formula	system	method	remark	height of the monolayer's topmost atom above that of the uncoated surface, excluding hydrogen atoms [Å]
bare W(110)	ordered monolayer of the amine C12H27N (R-NH2 → RNH2*, R = dodecyl), 3.54 molecules per nm², 1 per cell	rev-vdW-DF2	this kind of calculation missed its lab check	11.4